compound  symmetry  lab value  method  remark  formation energy [eV per atom]
CoAgCu2  P6/mmm  -  PBE  -  0.54
HfSiCSn  P3m1, No. 156  -  PBE  -  0.51
AlGa3N2As2  P-4m2, No. 115  -  r2SCAN  doubtful: it includes the strain energy of another functional's geometry  -0.51
KMgAs  P63mc  -  PBE  doubtful: it includes the strain energy of another functional's geometry  -0.50
TiZrN2  P4/mmm, No. 123  -  r2SCAN  doubtful: it includes the strain energy of another functional's geometry  -1.90
AgCd2Sr  P4/mmm, No. 123  -  r²SCAN+D3(BJ)  doubtful: it includes the strain energy of another functional's geometry  -0.17
SnSi4CGe4  R3m, No. 160  -  r²SCAN+rVV10  doubtful: it includes the strain energy of another functional's geometry  0.34
CsRbGeBrI5  Imm2  -  PBEsol  -  -1.03
Ni6PtFe  P4/mmm, No. 123  -  SevenNet-0 (machine-learned potential)  -  0.00
Sn2SSe  Pmn21, No. 31  -  LDA  doubtful: it includes the strain energy of another functional's geometry  -0.49
Zn8CrEr2  P4/mmm, No. 123  -  PBE  -  -0.06
Zn2Hg2S3Se  P3m1, No. 156  -  PBEsol  -  -0.44
Pd2IrCo2Si5  P4mm, No. 99  -  PBE  doubtful: it includes the strain energy of another functional's geometry  -0.28
AlIn5P2Sb4  P3m1, No. 156  -  r²SCAN+rVV10  doubtful: it includes the strain energy of another functional's geometry  -0.20
RuRhCo2  Cm  -  PBEsol  doubtful: it includes the strain energy of another functional's geometry  0.11
Ba2P  R-3m, No. 166  -  r²SCAN+D3(BJ)  doubtful  -1.02
Co6HfGe4Si2  P-6m2, No. 187  -  MACE-MPA-0 (machine-learned potential)  -  -0.40
VNbSi2  Immm, No. 71  -  PBEsol  -  -0.37
WMg6TeO12  R-3, No. 148  -  r2SCAN  -  -2.60
Ge2BiSbTe5  Cm, No. 8  -  PBE  doubtful: it includes the strain energy of another functional's geometry  -0.08
Sn6Cu5Au  P-3m1, No. 164  -  r2SCAN  -  -0.02
Pd2Si  Fm-3m  Pd2Si (P-62m): formation enthalpy -240 kJ/mol (298 K)  PBEsol  -  -0.66
AlInN2  R-3m, No. 166  -  PBE  doubtful: it includes the strain energy of another functional's geometry  -0.30
Ga2Ni2N  P4/mmm, No. 123  -  SevenNet-0 (machine-learned potential)  -  0.05
TiNiGeSi  Pm  -  PBE  -  -0.37
La3Ge2N3O4  I-4m2, No. 119  -  r²SCAN+D3(BJ)  doubtful: it includes the strain energy of another functional's geometry  -2.06
Nb2TaLi3O9  Cmmm, No. 65  -  PBEsol  -  -2.57
ZnCuCl4  P-4m2, No. 115  -  PBE+D3  doubtful: it includes the strain energy of another functional's geometry  -0.83
Ga3In5Ir4  P-43m, No. 215  -  LDA  doubtful: it includes the strain energy of another functional's geometry  -0.10
TiVSi2  Cmmm, No. 65  -  r²SCAN+rVV10  doubtful: it includes the strain energy of another functional's geometry  -0.42
NiLi8O5F  P63, No. 173  -  PBE+U  -  -2.06
C38-type AlMnGe  -  -  SCAN  doubtful: it includes the strain energy of another functional's geometry  -0.25